Calculated properties

crystal	space group	system	theory	result
ordered Sc0.5Al0.5N	P3m1	(11-20) facet, 5.0 Å film	PBEsol	average nearest-neighbor distance ⟨dNN⟩ 1.891 angstrom; extent of the slab's atomic coordinates along the surface normal 3.475 angstrom; smallest interatomic separation 1.816 angstrom
thallium fluoride-I	-	freestanding sheet, 1 layer	rev-vdW-DF2	average nearest-neighbor distance ⟨dNN⟩ 2.462 angstrom; thickness d from the bottommost to the topmost atom 3.164 angstrom; lattice parameter along the a axis 3.737 angstrom
MgCdZnO3	P3m1	(11-20) facet, 7.7 Å film	PBEsol	average nearest-neighbor distance ⟨dNN⟩ 1.977 angstrom; extent of the slab's atomic coordinates along the surface normal 6.560 angstrom; smallest interatomic separation 1.854 angstrom
ordered Sc0.5Ga0.5N	P3m1	(11-20) facet, 5.1 Å film	PBE	average nearest-neighbor distance ⟨dNN⟩ 1.948 angstrom; extent of the slab's atomic coordinates along the surface normal 3.488 angstrom; smallest interatomic separation 1.871 angstrom
ordered MgS0.6Se0.4	Cm	(010) facet, 8.2 Å film	PBEsol	average nearest-neighbor distance ⟨dNN⟩ 2.417 angstrom; extent of the slab's atomic coordinates along the surface normal 6.666 angstrom; smallest interatomic separation 2.364 angstrom
CsLi2Cl3	Cmcm	(110) facet, 14.6 Å film	PBEsol	average nearest-neighbor distance ⟨dNN⟩ 2.506 angstrom; extent of the slab's atomic coordinates along the surface normal 13.33 angstrom; smallest interatomic separation 2.259 angstrom
BaCo2As2	I4/mmm	(101) facet, 3.7 Å film	PBEsol	average nearest-neighbor distance ⟨dNN⟩ 2.472 angstrom; extent of the slab's atomic coordinates along the surface normal 2.734 angstrom; smallest interatomic separation 2.260 angstrom
TaGe2	P6222	(0001) surface, 11.4 Å film	PBE	average nearest-neighbor distance ⟨dNN⟩ 2.617 angstrom; extent of the slab's atomic coordinates along the surface normal 9.522 angstrom; smallest interatomic separation 2.566 angstrom
Si2GeN4	P21/m	(010) surface, 5.9 Å film	PBEsol	average nearest-neighbor distance ⟨dNN⟩ 1.692 angstrom; extent of the slab's atomic coordinates along the surface normal 4.953 angstrom; smallest interatomic separation 1.613 angstrom
BiSbSeTe2	R3m	freestanding sheet, 2 layers	PBE+D3(BJ)	average nearest-neighbor distance ⟨dNN⟩ 2.975 angstrom; thickness d from the bottommost to the topmost atom 17.17 angstrom; average spacing between adjacent layers 9.843 angstrom
bismuth oxyselenide	I4/mmm	(101) facet, 7.4 Å film	PBEsol	average nearest-neighbor distance ⟨dNN⟩ 2.320 angstrom; extent of the slab's atomic coordinates along the surface normal 5.802 angstrom; smallest interatomic separation 2.160 angstrom
ordered Ge0.5Si0.5O2	P-421m	(100) facet, 6.5 Å film	PBE	average nearest-neighbor distance ⟨dNN⟩ 1.775 angstrom; extent of the slab's atomic coordinates along the surface normal 6.271 angstrom; smallest interatomic separation 1.714 angstrom